{"compound": "InAgSTe(11-20) surface", "space_group": "R3m, rhombohedral", "system": "thickness t = 4.0 Å", "method": "PBE+D3(BJ)", "calculated Eg (direct) [eV]": 2.635}
{"compound": "WMoS4", "space_group": "Cm", "method": "DFT (LDA)", "cell volume per atom [Å³ per atom]": 16.9}